First-principles data

(0001)-oriented wurtzite-phase ZnO, surface-hydroxylated to 5.6 bridging OH groups/nm², surface Zn atom (bonded to 3 O, and to O of the adsorbate; 1.3 Å below the adsorbate-free surface's top heavy atom) beside intact adsorbed H2O, coverage 0.92 per nm² / r2SCAN+rVV10 (remark: the slab has an unscreened polarization field; a bond of the surface opens) / minimum Zn–O bond length: 1.97 Å / longest Zn-O bond distance: 1.99 Å / bond length between surface Zn and adsorbate O: 2.02 Å
clean amorphous InGaZnO4, surface Zn atom (bonded to 3 O, and to N of the adsorbate; 1.0 Å below the adsorbate-free surface's top heavy atom) beside the adsorbed product of the step Hf(NMe2)3* → Hf(NMe2)2* + NMe2* (earlier: Hf(NMe2)4 dissociates at its bond to NMe2), coverage 0.86 per nm² / r2SCAN+rVV10 (remark: one small patch, and a learned potential made the glass; the product may have lower forms) / minimum Zn–O bond length: 1.86 Å / longest Zn-O bond distance: 2.22 Å / bond length between surface Zn and adsorbate N: 2.02 Å